Computed values

Q: What does r2SCAN meta-GGA give for Ba2TaO5 (Pnma)?
A: The ⟨q$_{Bader}$⟩(Ba) is 1.61 e, the ⟨q$_{Bader}$⟩(Ta) is 2.88 e and the ⟨q$_{Bader}$⟩(O) is -1.22 e.

Task: estimate the r2SCAN+rVV10 result for monoclinic Y$_2$Sb$_2$O (C2/m).
Answer: ⟨q$_{Bader}$⟩(Y) 1.88 e, ⟨q$_{Bader}$⟩(Sb) -1.15 e and ⟨q$_{Bader}$⟩(O) -1.45 e

Task: estimate the r2SCAN meta-GGA result for Ni3Zn2Al8 (Cmmm).
Answer: ⟨q$_{Bader}$⟩(Ni) -2.57 e, ⟨q$_{Bader}$⟩(Zn) -2.32 e and ⟨q$_{Bader}$⟩(Al) 1.54 e

Q: What does r2SCAN meta-GGA give for trigonal Ba$_3$ScTi$_2$O$_9$ (P$\bar{3}$m1)?
A: The ⟨q$_{Bader}$⟩(Ba) is 1.58 e, the ⟨q$_{Bader}$⟩(Sc) is 2.09 e, the ⟨q$_{Bader}$⟩(Ti) is 2.32 e and the ⟨q$_{Bader}$⟩(O) is -1.27 e.

Q: What does r2SCAN meta-GGA give for cubic Ba$_4$Au$_3$Si$_{20}$ (Pm$\bar{3}$n)?
A: The ⟨q$_{Bader}$⟩(Ba) is 1.36 e, the ⟨q$_{Bader}$⟩(Au) is -1.17 e and the ⟨q$_{Bader}$⟩(Si) is -0.10 e.

Q: What does r2SCAN meta-GGA give for rhombohedral Sc$_8$Ge$_3$Te$_4$Se (R$\bar{3}$m)?
A: The ⟨q$_{Bader}$⟩(Sc) is 1.60 e, the ⟨q$_{Bader}$⟩(Ge) is -1.98 e, the ⟨q$_{Bader}$⟩(Te) is -1.33 e and the ⟨q$_{Bader}$⟩(Se) is -1.49 e.

Q: What does r2SCAN meta-GGA give for hexagonal Zr$_2$Co$_3$Ru (P6$_3$/mmc)?
A: The ⟨q$_{Bader}$⟩(Zr) is 1.46 e, the ⟨q$_{Bader}$⟩(Co) is -0.55 e and the ⟨q$_{Bader}$⟩(Ru) is -1.27 e.

Task: estimate the r2SCAN+rVV10 result for tetragonal Ba$_2$SrAlO (P4/mmm).
Answer: ⟨q$_{Bader}$⟩(Ba) 1.11 e, ⟨q$_{Bader}$⟩(Sr) 1.29 e, ⟨q$_{Bader}$⟩(Al) -2.00 e and ⟨q$_{Bader}$⟩(O) -1.52 e

Q: What does r2SCAN meta-GGA give for hexagonal BaAl$_5$ (P6/mmm)?
A: The ⟨q$_{Bader}$⟩(Ba) is 1.09 e and the ⟨q$_{Bader}$⟩(Al) is -0.22 e.

Q: What does r2SCAN+U give for LiFe2F6 (P42/mnm)?
A: The ⟨q$_{Bader}$⟩(Li) is 0.92 e, the ⟨q$_{Bader}$⟩(Fe) is 1.91 e and the ⟨q$_{Bader}$⟩(F) is -0.79 e.

Q: What does r2SCAN meta-GGA give for rhombohedral Sc$_2$CSe (R$\bar{3}$m)?
A: The ⟨q$_{Bader}$⟩(Sc) is 1.75 e, the ⟨q$_{Bader}$⟩(C) is -2.18 e and the ⟨q$_{Bader}$⟩(Se) is -1.32 e.

Task: estimate the r2SCAN+U result for Sr3CoTaO7 (Aea2).
Answer: ⟨q$_{Bader}$⟩(Sr) 1.61 e, ⟨q$_{Bader}$⟩(Co) 1.67 e, ⟨q$_{Bader}$⟩(Ta) 2.99 e and ⟨q$_{Bader}$⟩(O) -1.35 e

Task: estimate the r2SCAN+rVV10 result for orthorhombic Ba$_3$Ag$_3$InTe$_6$ (Cmc2$_1$).
Answer: ⟨q$_{Bader}$⟩(Ag) 0.09 e, ⟨q$_{Bader}$⟩(Ba) 1.41 e, ⟨q$_{Bader}$⟩(In) 0.81 e and ⟨q$_{Bader}$⟩(Te) -0.88 e

Task: estimate the r2SCAN meta-GGA result for rhombohedral Pa$_2$O$_4$Te (R$\bar{3}$m).
Answer: ⟨q$_{Bader}$⟩(Pa) 2.82 e, ⟨q$_{Bader}$⟩(O) -1.21 e and ⟨q$_{Bader}$⟩(Te) -0.79 e

Task: estimate the r2SCAN meta-GGA result for hexagonal YPd$_2$B (P6$_2$22).
Answer: ⟨q$_{Bader}$⟩(Y) 1.80 e, ⟨q$_{Bader}$⟩(Pd) -0.85 e and ⟨q$_{Bader}$⟩(B) -0.10 e

Task: estimate the r2SCAN+rVV10 result for K6InBi3 (P-1).
Answer: ⟨q$_{Bader}$⟩(K) 0.73 e, ⟨q$_{Bader}$⟩(In) 0.16 e and ⟨q$_{Bader}$⟩(Bi) -1.51 e

Task: estimate the r2SCAN meta-GGA result for orthorhombic Sc$_3$Sn$_7$ (Cmmm).
Answer: ⟨q$_{Bader}$⟩(Sc) 1.42 e and ⟨q$_{Bader}$⟩(Sn) -0.61 e

Q: What does r2SCAN meta-GGA give for ScIr2Al (Fm-3m)?
A: The ⟨q$_{Bader}$⟩(Sc) is 1.61 e, the ⟨q$_{Bader}$⟩(Ir) is -1.85 e and the ⟨q$_{Bader}$⟩(Al) is 2.09 e.

Task: estimate the r2SCAN meta-GGA result for tetragonal Hf$_2$NbIn (P4/mmm).
Answer: ⟨q$_{Bader}$⟩(Hf) 0.78 e, ⟨q$_{Bader}$⟩(Nb) -0.57 e and ⟨q$_{Bader}$⟩(In) -0.99 e

Task: estimate the r2SCAN meta-GGA result for Sr2ZrIrO6 (#225).
Answer: ⟨q$_{Bader}$⟩(Sr) 1.64 e, ⟨q$_{Bader}$⟩(Zr) 2.58 e, ⟨q$_{Bader}$⟩(Ir) 1.83 e and ⟨q$_{Bader}$⟩(O) -1.28 e

Q: What does r2SCAN meta-GGA give for monoclinic Li$_3$PaHf$_2$Se$_6$ (C2/m)?
A: The ⟨q$_{Bader}$⟩(Li) is 0.91 e, the ⟨q$_{Bader}$⟩(Pa) is 1.89 e, the ⟨q$_{Bader}$⟩(Hf) is 1.79 e and the ⟨q$_{Bader}$⟩(Se) is -1.36 e.

Q: What does r2SCAN+rVV10 give for Sn4SeBr6 (Cm)?
A: The ⟨q$_{Bader}$⟩(Sn) is 1.14 e, the ⟨q$_{Bader}$⟩(Se) is -0.88 e and the ⟨q$_{Bader}$⟩(Br) is -0.61 e.

Task: estimate the r2SCAN meta-GGA result for Ba3Sn4 (P42/mnm).
Answer: ⟨q$_{Bader}$⟩(Ba) 1.21 e and ⟨q$_{Bader}$⟩(Sn) -0.91 e

Task: estimate the r2SCAN+U+rVV10 result for trigonal V$_3$ICl$_7$ (P3m1).
Answer: ⟨q$_{Bader}$⟩(V) 1.62 e, ⟨q$_{Bader}$⟩(I) -0.42 e and ⟨q$_{Bader}$⟩(Cl) -0.63 e